First-principles data

At the r²SCAN+rVV10 level, a free-standing (001) film of 6 cation layers cut from monoclinic (P21/c) Hf0.5Zr0.5O2 (Hf and Zr in alternate planes, 2×1 cell, bare, doped with 1 Ba for Hf and 1 O vacancy per 53 Å² cell, dopants in the second cation layer at the face with the lower vacuum level before doping) (remark: this method missed its lab check) shows a Ba segregation energy with respect to the film middle (negative = segregation favored) of -0.941 eV per Ba.